GaAl3As4 in P-43m, -3% biaxial strain in the (001) plane by DFT (r2SCAN) => average volume per atom 22.1 Å³ per atom